DFT results

Ba2Pt6SnGe (C2/m)
functional: DFT-r2SCAN
Fermi-level DOS including spin-orbit effects: 0.28 per eV per atom

tetragonal ZnBe3O4 (I-42m)
functional: DFT-r2SCAN
B/G: 1.76
longitudinal speed of sound: 9.30 km/s
shear wave velocity: 5.29 km/s
average acoustic velocity: 5.88 km/s
T_Debye: 878 K
minimum lattice thermal conductivity: 2.8 W/m-K

TlBF4 (Pnma)
functional: DFT-r2SCAN
mean atoms-in-molecules (AIM) basin volume for Tl: 28.9 Å^3
mean atoms-in-molecules (AIM) basin volume for B: 1.0 Å^3
mean atoms-in-molecules (AIM) basin volume for F: 15.4 Å^3

rhombohedral Mg3ZrNi8 (R3m)
functional: DFT-r2SCAN
theoretical energy band gap: 0.0 eV

monoclinic Th(AsO4)Cl (C2/m)
functional: DFT-r2SCAN
bulk modulus of elasticity: 92.4 GPa

orthorhombic ThRuAl (Pnma), 99Ru Mössbauer spectrum
functional: DFT-r2SCAN
Ru Mössbauer isomer shift with respect to ruthenium metal: -0.01 mm/s
eQV_zz(Ru): 0.75 mm/s
EFG tensor eigenvalue Vzz for Ru: 9.73 ×10²¹ V/m²
asymmetry parameter of the electric field gradient at Ru: 0.70

trigonal NaZnVF6 (P-31c)
functional: r²SCAN+SOC
vanadium orbital moment m_orb for S ∥ c: -0.025 Bohr magnetons
orbital moment μL of V with magnetisation parallel to [1 −1 0]: -0.040 Bohr magnetons

TiVZn2 (P4/mmm)
functional: DFT-r2SCAN
⟨q_Bader⟩(Ti): 1.09 e
⟨q_Bader⟩(V): 0.50 e
⟨q_Bader⟩(Zn): -0.79 e